Computed values

crystal  space group  system  functional  remark  result
SiHCl3 adsorbed at the Si-terminated (011) face of MnP-structured RhSi, with axes b < a < c  -  -  detailed balance with unit sticking on rev-vdW-DF2  this method missed its lab check on binding energies  log10 of the rate constant for desorption in s⁻¹ at 200 °C 11.1; log10 of the rate constant for desorption in s⁻¹ at 300 °C 11.9; log10 of the rate constant for desorption in s⁻¹ at 400 °C 12.4
gas-phase dissociative electron attachment e⁻ + LaEtCl2 → LaEtCl⁻ (rearranged) + Cl  -  -  ωB97M-V//ωB97X-D3(BJ)  not checked against measurements  thermochemical threshold at 0 K 4.54 eV
P_Ru in the outermost atomic layer of Ru(10-10)  -  -  BEEF-vdW on rescaled rev-vdW-DF2 geometries  the same calculation in rev-vdW-DF2 missed its lab check on pure metals  substitution energy of P for Ru (P referenced to gas-phase PH3 minus 3/2 H2, Ru to solid Ru) -2.11 eV; segregation energy relative to the equivalent site 4.6 Å below the surface (negative if this site is favored) -2.51 eV
amorphous Ga-Zn oxide (Ga:Zn = 1:5)  -  Zn atom (neighbours O at 1.90, 1.92 and 1.94 Å; nearest metal Zn at 2.91 Å; 2.26 Å from the defect) at an O vacancy (charge +2; the missing O was bonded to 1 Ga and 3 Zn; nearest metals Zn at 2.3 Å, Zn at 2.4 Å, Ga at 2.7 Å, Zn at 2.7 Å and Zn at 3.2 Å)  LAK ΔSCF on r2SCAN geometries  not checked against measurements; a learned potential made the glass; without the cell's charged background, about 0.2 eV higher per unit of positive charge  Zn 2p BE shift vs. mean Zn BE of the defect-free film 1.27 eV
zinc blende CdS  F-43m, no. 216  As_{S}  DD-RSH-CAM  this method missed its lab check on levels  zero-phonon transition energy for electron capture by the q = 0 defect 1.30 eV; relaxation energy E_rel (electron capture, initial charge 0) 0.50 eV; average phonon energy ⟨ħω⟩ for electron trapping at a defect of charge 0 23 meV; Huang–Rhys factor (lower bound) for electron capture in the 0 charge state 22.1; classical electron capture barrier for charge state 0 0.32 eV; PL peak position for radiative electron capture by the 0 charge state 0.80 eV
surface reaction CH2C(CH)NC(CH3)NC(CH2)CH2(a) → CH2C(CH2)NC(CH3)NCCH2(a) + CH(a) over Ni-terminated Ni2Si(100) (δ phase, axes b < a < c)  -  -  r2SCAN+rVV10//rev-vdW-DF2  not checked against measurements  ΔE_r (each adsorbed species calculated separately) 0.78 eV
Rh(111)/Si-terminated 3C-SiC(111) coincidence interface containing C  -  one solute atom per 0.75 nm², matched at 4:3 surface cells, rotated by 30°, SiC strained by 0.7% and 0.7%  PBEsol  the same calculation in r2SCAN missed its lab check; an idealized interface, with no sites tried inside the SiC; the conductor would break within itself first; includes a transfer of charge that parted faces wouldn't have  Rice-Wang change in work of separation per solute atom, solute on the SiC fracture surface (negative if embrittling) -0.30 eV
indium phosphide (InP)  -  (V_{P}–V_{In}) defect complex, in its lowest form at each charge  HSE06  -  E(0/-2) - E_VBM 0.94 eV; pressure dependence of the (0/-2) level above E_V, d(E_T − E_V)/dP -89 meV/GPa; shift per unit pressure of the (0/-2) trap depth measured from the conduction band edge, E_C − E_T 177 meV/GPa
Si3N4 on polar GaN surfaces  -  N atom (bonded to 1 Si at 1.75 Å and 3 Ga at 1.93 to 2.02 Å; 0.8 Å into the GaN from the interface at the N face (000-1) of GaN) in a stack  r2SCAN ΔSCF on HSE06 geometries  atoms' shifts narrowly missed their lab check; one small model of the interface  N 1s BE shift (reference: mean peak position inside the GaN) 0.50 eV
the Σ3 (22-1)/(001)[1-10] asymmetric tilt grain boundary in CsCl-type NiAl  -  -  LAK + Landauer transport  the same calculation in r2SCAN missed its lab check on pure metals' clean boundaries  area-specific resistance 0.781 fΩ m²; average reflection probability R for electrons incident from the (22-1) grain 46.5 %; average reflection probability R for electrons incident from the (001) grain 42.1 %; conductance per area from the Landauer formula 0.5669 ×10¹⁵ S/m²
α-quartz SiO2  P3221  P on Si's site, net spin 1 μB at charge 0 and 0 μB at charge -1, in a metastable form at charge -1  HISS  one charge is never the lowest (negative U); such values missed their lab check  emission bandwidth at 0 K for hole capture by a center of charge -1 0.79 eV
the gas-phase dissociation Al(CF3)Cl → AlCl + CF3  -  -  PBE0-D3(BJ)//ωB97X-D3(BJ)  not checked against measurements  0 K bond dissociation energy 1.29 eV
Hf0.5Zr0.5O2 with the monoclinic P21/c structure, Ga acceptors on 12.5% of the cation sublattice, O-site vacancies (3.12%) providing charge compensation  -  clamped to the polar phase's (001) plane at -2% biaxial strain, in its own lowest orientation, one quasi-random Hf14Zr14Ga4O62 cell  r2SCAN+rVV10  -  effective coordination of Ga atoms 5.1; mean bond length at Ga sites 1.947 Å; effective coordination of Hf atoms 6.5; mean bond length at Hf sites 2.105 Å; effective coordination of Zr atoms 6.3; mean bond length at Zr sites 2.112 Å
atomic O adsorbed on fluorinated hexagonal La2O3(0001), with 15.0 F per nm²  -  coverage 0.83 per nm²  r2SCAN+rVV10  the clean slab may have lower forms; one of several forms of this termination; the surface is metastable, as it has a lower form; a bond of the surface opens  net Bader charge of the adsorbate -0.76 e; adsorption-induced vacuum level shift 0.34 eV; absolute Hirshfeld spin moment of the adsorbate 0.00 μB
Si(001)-(2×1) with all other surface sites capped by H  -  reaction B2H6(g) → BH3* + BH3(g) (dissociative adsorption; one BH3 stays on the Si atom) at the two atoms of one dimer (bare Si and bare Sb), 2.36 nm² cell  RPBE//r2SCAN+rVV10  r2SCAN+rVV10 missed its lab check on barriers; no saddle was found; other bonds change too; the surface rearranged as it relaxed  activation barrier from the start of the path 1.22 eV; ΔE‡_overall, largest rise from any state to a subsequent one, desorption step included 1.29 eV
am-HfO2 with a surface OH concentration of 6.7 per nm²  -  C atom (in C5H9O2; bonded to 2 O and C) of reacted tBuCOOH (split into C5H9O2 (on Hf) and H (on O)), coverage 0.84 per nm²  r2SCAN on r2SCAN+rVV10 geometries  one small patch, and a learned potential made the glass; other products may be lower  Bader charge on C in the ground state 1.62 e
bare Cu(111) surface  -  reaction [CH3O3S]* + HfCl4 → Cl* + [CH3O3S]HfCl3* at a full inhibitor layer of methanesulfonic acid (bound by MeSO3H → CH3SO3* + ½ H2; 5.4 per nm²), 1.48 nm² cell  r2SCAN+rVV10  not checked against measurements; the reference layer relaxed to a lower form  E_TS relative to the separated reactants 0.07 eV; activation energy from the adsorbed state 1.13 eV; energy change of reaction from isolated reactants to adsorbed products -1.67 eV
gaseous NiF2⁺  -  cation of: nickel difluoride  ωB97M-V//ωB97X-D3(BJ)  -  GS spin multiplicity 4
low-density a-InGaZnO4 model with ρ = 5.53 g·cm⁻³  -  O atom (neighbours Ga at 1.82 Å (which has 4 O), Ga at 1.83 Å (4 O), In at 2.10 Å (5 O)), defect-free, quenched sample 8  LAK ΔSCF on r2SCAN geometries  not checked against measurements; a learned potential made the glass  O 1s BE shift vs. mean O BE of the defect-free film 0.31 eV
wurtzite AlN with Yb on 33.3% of the cation sites  -  stress-free, one quasi-random Al32Yb16N48 cell, uniform polarization reversal through the layered hexagonal structure  PBEsol  not checked against measurements  polarization switching barrier 142.9 meV per formula unit; energy difference between the reversed and initial states at fixed dopant positions 1.7 meV per formula unit; P_s along c (ΔP/2) 106.6 μC cm⁻²
free pair of neutral bromine and ruthenium atoms  -  lowest electronic state found, spin-unrestricted  scalar-relativistic LDA  unlike r2SCAN's  net number of unpaired spins at a separation of 1.2 Å 1; net number of unpaired spins at a separation of 1.5 Å 1
H-passivated GaN(0001), except at the reaction site  -  reaction InCH3(g) + NH2* → NH(InH(CH3))* (insertion in a surface bond) at a surface Ga atom, H on three top atoms in four, a neighbouring Ga bears H, 1.05 nm² cell  transition-state theory on rev-vdW-DF2//r2SCAN+rVV10  not checked against measurements; the surface rearranged as it relaxed  base-10 logarithm of the per-site rate (s⁻¹, per free site) of barrier crossing from the gas at 1 Torr and 900 °C 0.2; base-10 logarithm of the per-site rate (s⁻¹, per free site) of barrier crossing from the gas at 1 Torr and 1100 °C 0.6; log k (base 10, s⁻¹) referenced to the adsorbed state, T = 700 °C -1.0; log k (base 10, s⁻¹) referenced to the adsorbed state, T = 900 °C 1.5; log k (base 10, s⁻¹) referenced to the adsorbed state, T = 1100 °C 3.2
In_5 cluster adsorbed on Al(111)  -  lowest form found, unreacted with the surface  r2SCAN+rVV10  this method missed its lab check; a larger cell may hold a lower, longer shape  ΔE for detaching one adatom to infinite separation on the surface 0.28 eV
gaseous NbFCl2  -  name: dichlorofluoroniobium  ωB97X-D3(BJ)  -  Hirshfeld partial charge on niobium 0.69 e; Hirshfeld partial charge on fluorine -0.24 e; Hirshfeld (stockholder) charge of each Cl atom -0.23 e; integrated spin density on the Nb atom (Hirshfeld partitioning) 1.83; integrated spin density on the F atom (Hirshfeld partitioning) 0.01; Hirshfeld ρ_s per Cl atom 0.08